DFT results

pre-reactive complex for gas-phase ligand exchange between RuOF₄ and AlH₃ to form RuH(O)F₃ and AlH₂F, singlet; r2SCAN-D4//ωB97X-D3(BJ) (remark: not checked against measurements); enthalpy relative to the separated reactants at 298 K: -57.0 kJ mol⁻¹
the product complex of the gas-phase ligand exchange ZrF4 + Al(C2H5)3 → Zr(C2H5)F3 + Al(C2H5)2F, singlet; r2SCAN-D4//ωB97X-D3(BJ) (remark: not checked against measurements); enthalpy relative to the separated reactants at 298 K: -137.3 kJ mol⁻¹
the reactant complex of the gas-phase reaction CoCp(CO) + Si(OH)(NH2)3 → CoH(OSi(NH2)3)Cp(CO), triplet; second reactant: a molecular model of a silanol on nitride; surface modeled: silicon nitride; ωB97M-V//ωB97X-D3(BJ) (remark: not checked against measurements); enthalpy relative to the separated reactants at 298 K: -64.3 kJ mol⁻¹
reactant complex of the gas-phase protolysis RhCp(CO)2 + HCOOH → Rh(HCOO)(CO)2 + CpH, singlet; PBE0-D3(BJ)//ωB97X-D3(BJ) (remark: not checked against measurements); enthalpy relative to the separated reactants at 298 K: -28.9 kJ mol⁻¹
pre-reactive complex for gas-phase ligand exchange between AlF₃ and Al(CH₃)₃ to form Al(CH₃)F₂ and Al(CH₃)₂F, singlet; PBE0-D3(BJ)//ωB97X-D3(BJ) (remark: not checked against measurements); enthalpy relative to the separated reactants at 298 K: -68.8 kJ mol⁻¹
the reactant complex of the gas-phase ligand exchange MoH2Cp2 + Al(C2H5)3 → MoH(C2H5)Cp2 + AlH(C2H5)2, singlet; PBE0-D3(BJ)//ωB97X-D3(BJ) (remark: not checked against measurements); enthalpy relative to the separated reactants at 298 K: -82.1 kJ mol⁻¹
the reactant complex of the gas-phase insertion Al(CH3)2Cl + SiH2 → Al(SiH2CH3)(CH3)Cl, singlet; ωB97M-V//ωB97X-D3(BJ) (remark: not checked against measurements); enthalpy relative to the separated reactants at 298 K: -117.1 kJ mol⁻¹
post-reactive complex for MoF₆ + Zn(C₂H₅)₂ → Mo(C₂H₅)F₅ + Zn(C₂H₅)F (ligand exchange, gas phase), singlet; PW6B95-D3(BJ)//ωB97X-D3(BJ) (remark: not checked against measurements); enthalpy relative to the separated reactants at 298 K: -126.3 kJ mol⁻¹
gas-phase adduct of Al(CH₃)₃ with H₂O₂ preceding protonolysis to Al(CH₃)₂(OOH) and CH₄, singlet; ωB97M-V//ωB97X-D3(BJ) (remark: not checked against measurements); enthalpy relative to the separated reactants at 298 K: -64.0 kJ mol⁻¹
reactant complex of the gas-phase oxidative addition Ir(C2H4)(acac) + NH3 → IrH(C2H4)(acac)(NH2), singlet; acac: acetylacetonate; r2SCAN-D4//ωB97X-D3(BJ) (remark: not checked against measurements); enthalpy relative to the separated reactants at 298 K: -181.2 kJ mol⁻¹
the reactant complex of the gas-phase oxidative addition Ir(Me-amd)(CO)2 + HCl → IrH(Me-amd)Cl(CO)2, singlet; Me-amd: N,N'-dimethylacetamidinate; PBE0-D3(BJ)//ωB97X-D3(BJ) (remark: not checked against measurements); enthalpy relative to the separated reactants at 298 K: -37.4 kJ mol⁻¹
the product complex of the gas-phase protolysis Ru(EtCp)2 + HI → Ru(EtCp)I + EtCpH, singlet; EtCpH: 1-ethylcyclopentadiene; r2SCAN-D4//ωB97X-D3(BJ) (remark: not checked against measurements); enthalpy relative to the separated reactants at 298 K: -6.4 kJ mol⁻¹
reactant complex (RC) for MoOCl₄ + Si(NH₂)(OSiH₃)₃ → Mo(NHSi(OSiH₃)₃)(OH)Cl₄ (gas phase), singlet; second reactant: a molecular model of an amino group on oxide; surface modeled: silicon oxynitride; r2SCAN-D4//ωB97X-D3(BJ) (remark: not checked against measurements); enthalpy relative to the separated reactants at 298 K: -54.1 kJ mol⁻¹
product complex of the gas-phase ligand exchange Al(CH3CH(CH3)O)(CH3)2 + SiH2Cl2 → Al(CH3)2Cl + SiH2ClOCH(CH3)2, singlet; PBE0-D3(BJ)//ωB97X-D3(BJ) (remark: not checked against measurements); enthalpy relative to the separated reactants at 298 K: -121.4 kJ mol⁻¹
precursor complex for gas-phase conversion of WCl₅ and Si(CH₃)(OSiH₃)₃ into W(CH₃)Cl₄ and SiCl(OSiH₃)₃, doublet; second reactant: a molecular model of a methyl; surface modeled: a low-k organosilicate; ωB97M-V//ωB97X-D3(BJ) (remark: not checked against measurements; strong spin-orbit coupling is left out); enthalpy relative to the separated reactants at 298 K: -53.2 kJ mol⁻¹
intermediate in the gas-phase ligand-exchange reaction TaCl₅ + BH₃ → TaHCl₄ + BH₂Cl, singlet, with both the old and the new bonds; ωB97M-V//ωB97X-D3(BJ) (remark: not checked against measurements); enthalpy relative to the separated reactants at 298 K: -72.0 kJ mol⁻¹
reactant complex (RC) for the abstraction ZrCl₄(g) + SiCl₃(g) → ZrCl₃(g) + SiCl₄(g), doublet; PBE0-D3(BJ)//ωB97X-D3(BJ) (remark: not checked against measurements); enthalpy relative to the separated reactants at 298 K: -25.6 kJ mol⁻¹
product complex of the gas-phase protolysis Rh(CH2CHCH2)3 + CH3CH(CH3)OH → Rh(CH3CH(CH3)O)(CH2CHCH2)2 + CH3CHCH2, singlet; PBE0-D3(BJ)//ωB97X-D3(BJ) (remark: not checked against measurements); enthalpy relative to the separated reactants at 298 K: 18.6 kJ mol⁻¹
product complex of the gas-phase ligand exchange Ir(acac)(CO)2 + SiH2Cl2 → IrCl(CO)2 + SiH2ClOC(CH3)(CHC(CH3)(O)), singlet; acac: acetylacetonate; ωB97M-V//ωB97X-D3(BJ) (remark: not checked against measurements); enthalpy relative to the separated reactants at 298 K: -35.8 kJ mol⁻¹
precursor complex for gas-phase conversion of Si(OCH₃)₃(CH₂CH₂CH₃) and Si(O)(OSiH₃)₃ into Si(OCH₂)(OCH₃)₂(CH₂CH₂CH₃) and Si(OH)(OSiH₃)₃, doublet; second reactant: a molecular model of a non-bridging oxygen, which is an Si-O radical; surface modeled: silica; ωB97M-V//ωB97X-D3(BJ) (remark: not checked against measurements); enthalpy relative to the separated reactants at 298 K: -52.8 kJ mol⁻¹
reactant complex (RC) of the oxidative addition Pt(CH₃)₂(g) + SiH₂Cl₂(g) → PtH(SiHCl₂)(CH₃)₂(g), singlet; ωB97M-V//ωB97X-D3(BJ) (remark: not checked against measurements); enthalpy relative to the separated reactants at 298 K: -70.5 kJ mol⁻¹
the product complex of the gas-phase ligand exchange WOCl4 + Zn(C2H5)2 → WO(C2H5)Cl3 + Zn(C2H5)Cl, singlet; PBE0-D3(BJ)//ωB97X-D3(BJ) (remark: not checked against measurements); enthalpy relative to the separated reactants at 298 K: -126.0 kJ mol⁻¹
reactant complex of the gas-phase ligand exchange MoCp(CO)2(NO) + AlH3 → MoH(CO)2(NO) + AlH2Cp, singlet; ωB97M-V//ωB97X-D3(BJ) (remark: not checked against measurements); enthalpy relative to the separated reactants at 298 K: -68.2 kJ mol⁻¹
the product complex of the gas-phase ligand exchange IrCl(CO)3 + Zn(C2H5)2 → Ir(C2H5)(CO)3 + Zn(C2H5)Cl, singlet; ωB97M-V//ωB97X-D3(BJ) (remark: not checked against measurements); enthalpy relative to the separated reactants at 298 K: -95.6 kJ mol⁻¹
complex formed by Al(CH₃)₂Cl and SiH₃N(CH₃)₂ in the gas phase before they exchange ligands to produce Al(N(CH₃)₂)(CH₃)₂ and SiH₃Cl, singlet; ωB97M-V//ωB97X-D3(BJ) (remark: not checked against measurements); enthalpy relative to the separated reactants at 298 K: -112.7 kJ mol⁻¹
encounter complex of AlCl₃ and HN(CH₃)₂ in the gas-phase protolysis yielding Al(N(CH₃)₂)Cl₂ and HCl, singlet; PW6B95-D3(BJ)//ωB97X-D3(BJ) (remark: not checked against measurements); enthalpy relative to the separated reactants at 298 K: -177.6 kJ mol⁻¹
intermediate in the gas-phase ligand-exchange reaction ZrCl₄ + BH₃ → ZrHCl₃ + BH₂Cl, singlet, with both the old and the new bonds; PBE0-D3(BJ)//ωB97X-D3(BJ) (remark: not checked against measurements); enthalpy relative to the separated reactants at 298 K: -87.0 kJ mol⁻¹
post-reactive complex for AlH(CH₃)₂ + AlI₃ → AlH(CH₃)I + Al(CH₃)I₂ (ligand exchange, gas phase), singlet; ωB97M-V//ωB97X-D3(BJ) (remark: not checked against measurements); enthalpy relative to the separated reactants at 298 K: -144.1 kJ mol⁻¹
intermediate of the gas-phase ligand exchange Ni(acac)2 + BH3 → NiH(acac) + BH2OC(CH3)(CHC(CH3)(O)), triplet, with both the old and the new bonds; acac: acetylacetonate; r2SCAN-D4//ωB97X-D3(BJ) (remark: not checked against measurements; a ground state's spin is unsure); enthalpy relative to the separated reactants at 298 K: -106.6 kJ mol⁻¹
prereaction adduct in the vapor-phase silylation Al(CH₃)₂Cl + SiH₂Cl₂ → Al(SiHCl₂)(CH₃)Cl + CH₄, singlet; PW6B95-D3(BJ)//ωB97X-D3(BJ) (remark: not checked against measurements); enthalpy relative to the separated reactants at 298 K: -33.8 kJ mol⁻¹
post-reactive complex for ZrF₄ + AlCl₃ → ZrClF₃ + AlCl₂F (ligand exchange, gas phase), singlet; r2SCAN-D4//ωB97X-D3(BJ) (remark: not checked against measurements); enthalpy relative to the separated reactants at 298 K: -151.6 kJ mol⁻¹
encounter complex of MoCl₄ and HN(CH₃)₂ in the gas-phase protolysis yielding Mo(N(CH₃)₂)Cl₃ and HCl, triplet; PBE0-D3(BJ)//ωB97X-D3(BJ) (remark: not checked against measurements); enthalpy relative to the separated reactants at 298 K: -118.4 kJ mol⁻¹